The fluorine–molybdenum complex (F_i–Mo_In) in bixbyite In2O3 (space group No. 206) (charge +1, spin 1/2, on the In site with 6 O at a mean 2.19 Å, about C1 symmetry, nucleus: In with 6 O at 2.16 to 2.25 Å, 3.42 Å from the atom with the most spin) was studied in r2SCAN on HSE06 geometries (remark: the isotropic part lacks core polarization), where its isotropic hyperfine coupling constant a_iso for ¹¹⁵In equals 189 MHz and its ¹¹⁵In dipolar hyperfine coupling T (A∥ = A_iso + 2T) equals 2.19 MHz.